Calculated properties

Within DFT (LDA), orthorhombic K2TlPO4 in Imm2, No. 44 (remark: doubtful) is found to have an effective mass of electrons of 0.97 m0.
the orthorhombic strontium trisulfide(1 0 0) surface in Aea2, No. 41 (6.7 Å thick film) was studied in MS-B86bl, where its electron affinity χ equals 3.03 eV.
Sn on the Ga site (next to 12 Ga) in cubic HfGa7 in Fm-3m, No. 225 (substituted fraction x = 1/28) was studied in SG4, where its electronic DOS in a window of about ±0.4 eV centered on the Fermi energy equals 0.477 states/eV per atom.
the cubic MgPtIn(1 1 0) surface in F-43m, No. 216 (6.7 Å thick film) was studied in DFT-HSE06 (remark: doubtful), where its electronic DOS in a window of about ±0.2 eV centered on the Fermi energy equals 0.378 states/eV per atom.